First-principles data

SrCaAg₄ (C2) by PET-OMAD-S (machine-learned potential) => E_mix (ref. CaAg₂ and SrAg₂, both Imma) 5.528 meV per atom